formula & space group & case & theory & remark & defect formation enthalpy ΔH$_f$ [eV] \\
\hline
La3ZrSb5 & P63/mcm & neutral Sb vacancy (7-fold site), 36-atom cell, from the pure elements & r2SCAN+rVV10 & - & 2.11 \\
ScHfRhZn & F-43m & neutral Zn vacancy, 32-atom cell, from the pure elements & HSE06 hybrid DFT & doubtful: it includes the strain energy of another functional's geometry & 0.86 \\
Cs$_2$Li$_2$ThSe$_4$ & C2/m & neutral vacancy on the Se sublattice (3-fold site), 27-atom cell, from the pure elements & PET-OMat-S (machine-learned potential) & - & 4.58 \\
Bi$_4$Sb$_2$Se$_3$Te$_6$ & P3m1 & neutral Bi antisite on the Sb site (next to 3 Se and 3 Te), 60-atom cell, from the pure elements & SCAN+rVV10 & doubtful: it includes the strain energy of another functional's geometry & -0.18 \\
Al$_5$Sb$_3$Te$_3$ & Pmm2 & neutral vacancy on the Al sublattice (next to 4 Sb), 44-atom cell, from the pure elements & r2SCAN meta-GGA & doubtful & 2.97 \\
Hf2Ni3CuAl2 & P3m1 & neutral Ni interstitial, 32-atom cell, from the pure elements & WC & doubtful: it includes the strain energy of another functional's geometry & 0.00 \\
Sc$_2$In$_3$GaN$_6$ & C2/m & neutral In antisite on the Sc site, 36-atom cell, from the pure elements & GGA-PBEsol & - & 4.21 \\
Zr4InGeN2 & P-6m2 & neutral In vacancy, 32-atom cell, from the pure elements & r2SCAN+D3(BJ) & doubtful & 2.91 \\
RbLuO$_2$ & P6$_3$/mmc & neutral interstitial Li atom, 32-atom cell, from the pure elements & MACE-MPA-0 (machine-learned potential) & - & 0.67 \\
Au$_4$In$_7$Bi & P-43m & neutral vacancy on the In sublattice (site 2 of 3), 24-atom cell, from the pure elements & SOGGA & - & 1.22 \\
Sr$_5$InGa$_5$ & P-6m2 & neutral interstitial He atom, 33-atom cell, from the pure elements & GGA-PBEsol & - & 1.23 \\
TlCdAsBr$_6$ & P312 & neutral Tl antisite on the Br site, 27-atom cell, from the pure elements & MS-B86bl & doubtful: it includes the strain energy of another functional's geometry & 1.59 \\
Ru3PtNi3Ge4 & P3m1 & neutral Ni vacancy (site 3 of 3), 33-atom cell, from the pure elements & GGA-PBEsol & - & 0.46 \\
AgCu$_2$ & C2/m & neutral vacancy on the Cu sublattice (site 2 of 3), 36-atom cell, Ag-rich & r2SCAN meta-GGA & - & 0.96 \\
HfTi$_3$C$_2$ & P-3m1 & neutral vacancy on the Hf sublattice, 36-atom cell, from the pure elements & HSE06 hybrid DFT & doubtful: it includes the strain energy of another functional's geometry & 4.92 \\
VMo$_2$NbS$_8$ & Cm & neutral interstitial H atom, 24-atom cell, from the pure elements & rVV10 & - & -0.12 \\
CaCu6Al6 & C2/m & neutral Al-on-Cu antisite (site 1 of 2), 26-atom cell, from the pure elements & HSE06 hybrid DFT & doubtful: it includes the strain energy of another functional's geometry & 0.03 \\
CoCNO2H5Cl2 & C2/c & neutral O vacancy, 48-atom cell, from the pure elements & r2SCAN+rVV10 & doubtful & 4.26 \\
HfZrGe$_2$ & R-3m & neutral vacancy on the Ge sublattice, 52-atom cell, from the pure elements & GGA-PBEsol & - & 2.60 \\
MgPd$_6$Zn$_5$ & Cmmm & neutral vacancy on the Zn sublattice (site 3 of 3), 36-atom cell, from the pure elements & HSE06 hybrid DFT & doubtful: it includes the strain energy of another functional's geometry & 1.66 \\
Y$_6$SiAs$_2$Se$_3$ & C2/m & neutral Se antisite on the As site, 36-atom cell, from the pure elements & HSE06 hybrid DFT & doubtful: it includes the strain energy of another functional's geometry & -0.33 \\
Rh$_{14}$CuAl & P4/mmm & neutral vacancy on the Rh sublattice (site 1 of 5), 32-atom cell, from the pure elements & MACE-MPA-0 (machine-learned potential) & - & 1.72 \\
CuZnRhO$_4$ & Imma & neutral vacancy on the Zn sublattice, 28-atom cell, from the pure elements & MACE-MPA-0 (machine-learned potential) & - & 3.38 \\
ZrTi$_3$N$_2$ & Amm2 & neutral vacancy on the N sublattice (next to 5 Ti and 1 Zr), 24-atom cell, from the pure elements & r2SCAN+D3(BJ)-ATM+SOC & - & 4.59 \\
Mg$_5$Ni$_3$O$_8$ & R-3m & neutral vacancy on the Mg sublattice (site 3 of 3), 32-atom cell, from the pure elements & GGA-PBEsol & doubtful: two programs disagree under PBEsol & 4.20 \\
Ga5Al3As2Sb6 & Pm & neutral Al vacancy (next to 4 Sb), 32-atom cell, from the pure elements & HSE06 hybrid DFT & doubtful & 2.91 \\
AgAl$_5$ & P4/mmm & neutral interstitial H atom, 24-atom cell, Al-rich & r2SCAN meta-GGA & - & 0.73 \\
CsSiTe$_3$ & Cc & neutral vacancy on the Si sublattice (site 1 of 2), 40-atom cell, from the pure elements & DFT-LDA & doubtful: it includes the strain energy of another functional's geometry & 1.40 \\
Sc$_3$Ge$_2$ & R-3 & neutral Sc self-interstitial, 30-atom cell, Sc-rich & SevenNet-l3i5 (machine-learned potential) & - & 1.34 \\
Zr$_2$IrPtSi$_2$ & Pmn2$_1$ & neutral Pt antisite on the Si site (next to 3 Ir, 1 Pt and 5 Zr), 24-atom cell, from the pure elements & GGA-PBEsol & - & 1.81 \\
Ni$_3$Sn$_4$ & R-3m & neutral vacancy on the Ni sublattice (next to 2 Ni and 6 Sn), 28-atom cell, Sn-rich & HSE06 hybrid DFT & doubtful: it includes the strain energy of another functional's geometry & 0.62 \\
InAlAsSb & P-4m2 & neutral vacancy on the As sublattice, 32-atom cell, from the pure elements & GGA-PBEsol & - & 2.58 \\